DFT results

formula & space group & functional & CIE L* & a* & b* value & C* value in CIELAB color space \\
\hline
tetragonal SrSc4Pd5 & P4/mmm & r²SCAN & 73 & 4 & 17 & 17 \\
hexagonal Ta4InSiC2 & P-6m2 & r²SCAN & 76 & 1 & 4 & 4 \\
tetragonal Ca2MgAu7 & P-4m2 & r²SCAN & 80 & 1 & 10 & 10 \\
hexagonal Ti3Ni2Ga3 & P-62m & r²SCAN & 80 & 2 & 2 & 3 \\
RhCu2Zn & I-4m2 & r²SCAN & 79 & 0.00 & 1 & 1 \\
hexagonal SnTa3S6 & P63/mcm & r²SCAN & 65 & 3 & -1 & 4 \\
rhombohedral BaCa2MgAu4 & R-3m & r²SCAN & 81 & 3 & 8 & 8 \\
monoclinic BaPtIn & C2/m & r²SCAN & 76 & -1 & 6 & 6 \\